Computed values

crystal	space group	theory	result
Zr2AuC	Cmcm	r²SCAN	density of states at the Fermi level with spin-orbit coupling 0.59 per eV per atom
Co5TaSc2B2	P4/mbm	r²SCAN	density of states at the Fermi level with spin-orbit coupling 0.31 per eV per atom; atomization energy per atom with SOC 5.53 eV per atom
Al2GaAu6	C2/c	r²SCAN	density of states at the Fermi level with spin-orbit coupling 0.30 per eV per atom
Pt5YSi2	Immm	r²SCAN	density of states at the Fermi level with spin-orbit coupling 0.42 per eV per atom; atomization energy per atom with SOC 5.82 eV per atom
Mn3Hf2Ge	R-3m	r²SCAN	density of states at the Fermi level with spin-orbit coupling 0.70 per eV per atom
PdLa6Sb2	P-62m	r²SCAN+rVV10	density of states at the Fermi level with spin-orbit coupling 0.77 per eV per atom
Ge4SbTe5	Immm	r²SCAN+rVV10	density of states at the Fermi level with spin-orbit coupling 0.38 per eV per atom
IrNiTa	C2/m	r²SCAN	density of states at the Fermi level with spin-orbit coupling 0.52 per eV per atom; atomization energy per atom with SOC 6.67 eV per atom
Zn2AuCa3	P4/mmm	r²SCAN	density of states at the Fermi level with spin-orbit coupling 0.60 per eV per atom
ZnCuIrMg3Y3	P-6	r²SCAN	density of states at the Fermi level with spin-orbit coupling 0.84 per eV per atom; atomization energy per atom with SOC 3.66 eV per atom
Ba2AgAu3Al4	P-4m2	r²SCAN	density of states at the Fermi level with spin-orbit coupling 0.56 per eV per atom
Zn3Au5Y2	Cmc21	r²SCAN	density of states at the Fermi level with spin-orbit coupling 0.41 per eV per atom
CuPt2Ni	R-3m	r²SCAN	density of states at the Fermi level with spin-orbit coupling 0.69 per eV per atom; atomization energy per atom with SOC 4.81 eV per atom
Zn5Au4Sc2	Fmmm	r²SCAN	density of states at the Fermi level with spin-orbit coupling 0.28 per eV per atom
RuWB	Pnma	r²SCAN	density of states at the Fermi level with spin-orbit coupling 0.44 per eV per atom; atomization energy per atom with SOC 6.85 eV per atom
MgZn2-type Mn2Th	-	r²SCAN	density of states at the Fermi level with spin-orbit coupling 0.90 per eV per atom
Zr9Pt11	I4/m	r²SCAN	density of states at the Fermi level with spin-orbit coupling 0.57 per eV per atom; atomization energy per atom with SOC 6.42 eV per atom
Sn3Cu8Ca	P3m1	r²SCAN	density of states at the Fermi level with spin-orbit coupling 0.28 per eV per atom
Au2Sc7Se2	Imm2	r²SCAN	density of states at the Fermi level with spin-orbit coupling 0.71 per eV per atom
PaYNa2Te4	P2/m	r²SCAN+rVV10	density of states at the Fermi level with spin-orbit coupling 0.32 per eV per atom
LaTh5N6	C2/m	r²SCAN	density of states at the Fermi level with spin-orbit coupling 0.42 per eV per atom
AlAu2EuSi	P4/nmm	r²SCAN	density of states at the Fermi level with spin-orbit coupling 0.67 per eV per atom
Y3Mg3CuAgAu	P-6	r²SCAN	density of states at the Fermi level with spin-orbit coupling 0.71 per eV per atom
GaIr3La4	Pmm2	r²SCAN	density of states at the Fermi level with spin-orbit coupling 0.53 per eV per atom